At the r2SCAN+rVV10 level, tetragonal (P42/nmc) ZrO2 with Sc on 6.25% of the cation sites and compensating vacancies on 1.56% of the O sites (clamped to the polar phase's (111) plane at -3% biaxial strain, in its own lowest orientation, one quasi-random Zr30Sc2O63 cell) (remark: not checked against measurements; the tetragonal cell is distorted, and is tetragonal only on average) shows a mean optical dielectric constant of 4.94. According to DFT-PBEsol, monoclinic (P21/c) Hf0.5Zr0.5O2 with Y on 12.5% of the cation sites, Ti on 6.25% of the cation sites and compensating vacancies on 3.12% of the O sites (stress-free, one quasi-random Hf13Zr13Y4Ti2O62 cell) (remark: not checked against measurements) has a mean optical dielectric constant of 5.04. According to DFT-r2SCAN, HfO2:Y,Ta (3.12 and 3.12 cat%, respectively) in the monoclinic P21/c phase (zero stress, one Hf30YTaO64 special quasirandom structure (SQS)) (remark: not checked against measurements) has a mean optical dielectric constant of 4.56. According to DFT-HSE06, monoclinic (P21/c) ZrO2 with Gd on 6.25% and Ga on 6.25% of cation sites and compensating vacancies on 3.12% of O sites (zero stress, one Zr28Gd2Ga2O62 special quasirandom structure (SQS)) (remark: not checked against measurements) has a mean optical dielectric constant of 4.38.